Calculated properties

r²SCAN predicts that Mn2SmGe2 (I4/mmm, No. 139) has a formation energy from the elements of -0.62 eV/atom.
r²SCAN predicts that Al5CoMn (P4/mmm, No. 123) has a formation energy from the elements of -0.28 eV/atom.
r²SCAN gives Pt2Ni5Co (C2/m, No. 12) a formation energy from the elements of -0.07 eV/atom.
r2SCAN+rVV10 predicts that Bi2In6Ag (P21/c, No. 14) has a formation energy from the elements of 0.04 eV/atom.
r2SCAN+rVV10 predicts that SrBa3Po4 (Cmmm, No. 65) has a formation energy from the elements of -1.83 eV/atom.
r²SCAN predicts that W5V5Ti2 (P3m1, No. 156) has a formation energy from the elements of -0.04 eV/atom.
r2SCAN+rVV10 predicts that Sr3As14 (P21/c, No. 14) has a formation energy from the elements of -0.50 eV/atom.
r2SCAN+rVV10 gives C16H16N2O5S (P21, No. 4) a formation energy from the elements of -0.23 eV/atom.
r²SCAN predicts that Ga2Rh2Ca (I4/mmm, No. 139) has a formation energy from the elements of -0.78 eV/atom.
r2SCAN+rVV10 predicts that C16H14O6 (Pba2, No. 32) has a formation energy from the elements of -0.31 eV/atom.
r²SCAN predicts that AlNb6Te (Pm-3, No. 200) has a formation energy from the elements of -0.27 eV/atom.
r2SCAN+rVV10 gives Sc(OH)I2·5H2O (P-1, No. 2) a formation energy from the elements of -1.29 eV/atom.
r²SCAN predicts that pyrochlore Ta2Sn2O7 has a formation energy from the elements of -2.36 eV/atom.
r2SCAN+U predicts that PuAuK2O6 (I4/mmm, No. 139) has a formation energy from the elements of -1.76 eV/atom.
r²SCAN predicts that Ga10RhLa2 (I4/mmm, No. 139) has a formation energy from the elements of -0.61 eV/atom.
r²SCAN gives InMn2Na3S6 (P-1, No. 2) a formation energy from the elements of -1.11 eV/atom.
r²SCAN gives WRhPt2 (I-4m2) a formation energy from the elements of -0.27 eV/atom.
r2SCAN+rVV10 predicts that BiEuLi (Pnma, No. 62) has a formation energy from the elements of -0.97 eV/atom.
r²SCAN predicts that Zn2Ni3La2 (C2/m, No. 12) has a formation energy from the elements of -0.32 eV/atom.
r²SCAN predicts that La4PdS7 (C2/m) has a formation energy from the elements of -2.09 eV/atom.
r²SCAN predicts that AlMgSc (P63/mmc, No. 194) has a formation energy from the elements of -0.28 eV/atom.
r2SCAN+rVV10 gives BaBeCl4 (Pnna) a formation energy from the elements of -2.38 eV/atom.
r²SCAN predicts that PdCu2LiCl6 (P1, No. 1) has a formation energy from the elements of -0.92 eV/atom.
r2SCAN+rVV10 gives LiFr2SbAt6 (Fm-3m, No. 225) a formation energy from the elements of -0.94 eV/atom.
r²SCAN gives Ba2Te3O10 (C2/m, No. 12) a formation energy from the elements of -1.69 eV/atom.
r²SCAN gives ErAsTe (Pnma, No. 62) a formation energy from the elements of -1.33 eV/atom.
r²SCAN predicts that AgPd6V (P4/mmm, No. 123) has a formation energy from the elements of -0.18 eV/atom.
r2SCAN+rVV10 gives PuCuFrS3 (Cmcm, No. 63) a formation energy from the elements of -1.50 eV/atom.
r²SCAN predicts that Zn5Cu6Ni (Immm, No. 71) has a formation energy from the elements of -0.09 eV/atom.
r2SCAN+U gives Cs2SrPu3O12 (P-1) a formation energy from the elements of -2.56 eV/atom.
r2SCAN+rVV10 predicts that CaSbS2I (C2/m, No. 12) has a formation energy from the elements of -1.20 eV/atom.
r²SCAN gives InPd2Y2 (Immm, No. 71) a formation energy from the elements of -0.88 eV/atom.